DFT results

DFT-HSE06 predicts that Al4 Bi3 Sb1 (P-43m) has a theoretical smallest direct gap of 0.726 eV, a hole mass (harmonic mean over directions) of 0.085 m_e, a shear modulus (Hill average) of 28.24 GPa, a Young's modulus (Hill average) of 70.86 GPa, an elastic constant C11 of 74.39 GPa and an elastic constant C12 of 34.98 GPa.